{"formula": "tetragonal magnesium cadmium zinc telluride Mg2Cd3ZnTe6", "sg": "P-4m2, No. 115", "case": "neutral cadmium antisite on the magnesium site (Cd_Mg), periodic cell with 24 atoms", "xc": "LDA", "calculated maximum gap around the Fermi energy [eV]": 0.948, "calculated energy separation between the highest filled and lowest empty states [eV]": 0.948}
{"formula": "tetragonal intermetallic PtNi4", "sg": "I4/m, No. 87", "case": "(110)-oriented surface, 4.0 Å thick layer", "xc": "PBEsol", "vacuum work function [eV]": 4.57}
{"formula": "hexagonal NaGeP", "sg": "P63mc, No. 186", "xc": "SevenNet-l3i5 (machine-learned potential)", "volume per atom [Å³ per atom]": 22.1}
{"formula": "VWMoRu", "sg": "F-43m", "case": "(110) surface, 4.3 Å film", "xc": "r2SCAN+SOC", "vacuum work function [eV]": 4.52}
{"formula": "rhombohedral KNbO3", "sg": "R3m", "case": "Ga substituting for Nb, 1 in 9", "xc": "r2SCAN+rVV10", "substitutional energy [eV]": 7.71}
{"formula": "monoclinic Mg2Zn4S3Se3", "sg": "Pm, No. 6", "case": "neutral missing selenium atom (v_Se) (site 2 of 3), periodic cell with 24 atoms", "xc": "optB88-vdW", "calculated maximum gap around the Fermi energy [eV]": 1.666, "calculated energy separation between the highest filled and lowest empty states [eV]": 1.666}
{"formula": "orthorhombic CdHg3STe3", "sg": "Amm2, No. 38", "case": "arsenic atom occupying a sulfur lattice site (As_S), 1 out of 4", "xc": "r2SCAN", "a-axis lattice constant [Å]": 4.522, "cell length b [Å]": 9.024, "c-axis lattice parameter [Å]": 12.89, "avg. dopant–NN distance (4 neighbors) [Å]": 2.603, "relative change in volume per atom [%]": -0.013}
{"formula": "MnAg4Au4Cu2", "sg": "Cm", "xc": "MACE-MPA-0 (machine-learned potential)", "Voigt–Reuss–Hill shear modulus [GPa]": 28.90, "Young's modulus (Voigt–Reuss–Hill average) [GPa]": 79.56, "largest normal-mode wavenumber at the simulation cell's Brillouin-zone center [1/cm]": 167.8, "energy relative to the composition-weighted average of MnAu8Cu2 and MnAg8Cu2 in their C2/m forms [meV per atom]": -33.31, "polycrystalline Poisson's ratio ν (Hill average)": 0.377, "polycrystalline longitudinal sound velocity [km s⁻¹]": 3.399}
{"formula": "TaPtIn", "sg": "F-43m", "xc": "PET-OMat-S (machine-learned potential)", "volume per atom [Å³ per atom]": 20.5}
{"formula": "ZrRuSb", "sg": "F-43m", "case": "(110) surface, 6.6 Å film", "xc": "LDA", "N(E) within ~0.2 eV of E_F [states/eV per atom]": 1.191}
{"formula": "monoclinic titanium tantalum niobium carbide TiTa3NbC5", "sg": "Cm, No. 8", "case": "neutral missing carbon atom (v_C) (next to 1 Nb and 5 Ta), periodic cell with 30 atoms", "xc": "r2SCAN", "mean radial displacement of the defect's first coordination shell (positive outward) [Å]": 0.072, "largest displacement magnitude among host-lattice atoms [Å]": 0.080}
{"formula": "Y2PdAg", "sg": "Fm-3m", "case": "Pb substituting for Ag, 25% Pb", "xc": "r2SCAN", "N(E) within ~0.4 eV of E_F [states/eV per atom]": 0.650}
{"formula": "tetragonal intermetallic BaPd4Bi2", "sg": "P42/mnm, No. 136", "case": "neutral palladium antisite on the barium site (Pd_Ba), periodic cell with 28 atoms", "xc": "v2-sregTM", "N(E) within ~0.4 eV of E_F [states/eV per atom]": 0.580}
{"formula": "trigonal PbZnSeTe", "sg": "P3m1, No. 156", "xc": "rVV10", "E_f [eV atom⁻¹]": -0.30}
{"formula": "monoclinic lithium manganese bromide Li2MnBr5", "sg": "Cm, No. 8", "case": "tin atom occupying a manganese lattice site (Sn_Mn), 1 out of 4", "xc": "PBEsol+DMFT", "maximum long-time d-shell magnetic moment in the paramagnetic phase [μ_B]": 4.708, "largest instantaneous d-shell magnetic moment [μ_B]": 4.740}
{"formula": "trigonal cesium potassium cadmium phosphide CsKCd2P2", "sg": "P-3m1, No. 164", "case": "(11-20)-oriented surface, 6.6 Å thick layer", "xc": "LDA", "remark": "doubtful: it includes the strain energy of another functional's geometry", "surface energy γ [J m⁻²]": 0.56}
{"formula": "monoclinic intermetallic Ni7RhPd2", "sg": "C2, No. 5", "xc": "HSE06", "total magnetic moment per atom [Bohr magnetons per atom]": 0.82}
{"formula": "trigonal magnesium cadmium zinc oxide Mg2CdZn5O8", "sg": "P3m1, No. 156", "case": "neutral missing cadmium atom (v_Cd), periodic cell with 64 atoms", "xc": "PBEsol", "remark": "doubtful: the moment doesn't fit the electron count, so bands are partly filled on this k-mesh", "net spin magnetic moment per cell [μ_B]": 1.625, "maximum local spin moment [μ_B]": 0.473}
{"formula": "orthorhombic Cd2Zn3S4Se", "sg": "Imm2, No. 44", "case": "(100)-oriented surface, 7.9 Å thick layer", "xc": "HSE06", "calculated smallest direct gap [eV]": 2.871}
{"formula": "monoclinic Sr2Ba3CdPb2Te8", "sg": "C2/m, No. 12", "xc": "r2SCAN", "E_f [eV atom⁻¹]": -1.42}
{"formula": "tetragonal Cs2IrCl4Br2", "sg": "I4/mmm, No. 139", "xc": "PBEsol", "N(E) within ~0.2 eV of E_F [states/eV per atom]": 0.809, "spin polarisation of the electronic states near the Fermi level [%]": -70.19, "maximum local spin moment [μ_B]": 0.531}
{"formula": "monoclinic intermetallic BaSrIrGa", "sg": "Cm, No. 8", "xc": "PBEsol", "volume per atom [Å³ per atom]": 33.5}
{"formula": "monoclinic tantalum niobium vanadium carbide Ta3Nb2VC6", "sg": "C2/m, No. 12", "xc": "BEEF-vdW", "remark": "doubtful: it includes the strain energy of another functional's geometry", "E_f [eV atom⁻¹]": -0.58}
{"formula": "monoclinic Sb3As5Se12", "sg": "Pm, No. 6", "xc": "PET-OMat-S+D3(BJ) (machine-learned potential)", "incompressibility [GPa]": 27}
{"formula": "tetragonal platinum tin antimonide Pt5SnSb", "sg": "P4/mmm, No. 123", "case": "indium atom occupying an antimony lattice site (In_Sb), 1 out of 4", "xc": "WC", "N(E) within ~0.4 eV of E_F [states/eV per atom]": 0.325}
{"formula": "trigonal VW3CN3", "sg": "P3m1, No. 156", "xc": "PET-MAD-S 1.6 (machine-learned potential)", "E_f [eV atom⁻¹]": -0.44}
{"formula": "tetragonal intermetallic Rh3Al", "sg": "I4/mmm, No. 139", "case": "(100)-oriented surface, 5.7 Å thick layer", "xc": "HSE06", "calculated band gap E_g [eV]": 0.00}
{"formula": "orthorhombic zirconium titanium oxide ZrTiO4", "sg": "Pmc21, No. 26", "xc": "r2SCAN", "theoretical density [g/cm3]": 4.330, "mean distance to the closest neighbouring atom [Å]": 1.983, "a-axis lattice constant [Å]": 3.133, "cell length b [Å]": 5.032, "c-axis lattice parameter [Å]": 9.883, "mean Ti–neighbor distance (6 nearest neighbors) [Å]": 1.989, "measured": "ZrTiO4 (orthorhombic, Pbcn): density = 5.15 g/cm³ (theoretical density from unit cell)"}
{"formula": "trigonal intermetallic YGa3Al2", "sg": "P-3m1, No. 164", "case": "(11-20)-oriented surface, 9.0 Å thick layer", "xc": "PBEsol", "vacuum work function [eV]": 4.03}
{"formula": "rhombohedral intermetallic Cu4Al3", "sg": "R-3, No. 148", "case": "neutral aluminum antisite on the copper site (Al_Cu) (next to 6 Al and 8 Cu), Cu-rich case, periodic cell with 28 atoms", "xc": "LDA", "remark": "doubtful: it includes the strain energy of another functional's geometry", "energy of formation [eV]": 1.01}
{"formula": "tetragonal intermetallic TiTaCo2", "sg": "P4/mmm, No. 123", "xc": "EAM (force field)", "remark": "without LO-TO splitting", "maximum zone-center phonon frequency (no LO-TO splitting) [1/cm]": 290}
{"formula": "tetragonal radium zirconium oxide Ra2ZrO4", "sg": "I4/mmm, No. 139", "case": "neutral missing radium atom (v_Ra), periodic cell with 35 atoms", "xc": "M06-SX", "calculated maximum gap around the Fermi energy [eV]": 4.175, "calculated energy separation between the highest filled and lowest empty states [eV]": 0.519, "net spin magnetic moment per cell [μ_B]": 2, "maximum local spin moment [μ_B]": 0.427}